Crystal, Symmetry, Case, Method, Remark, Ratio of ideal shear strength to shear modulus
HfO2, Pca21, "polar orthorhombic structure, axes b < c < a, in shear on (001) along [100], other stresses relaxed", DFT (r2SCAN), this method missed its lab check; the functionals may not fail in the same way, 0.060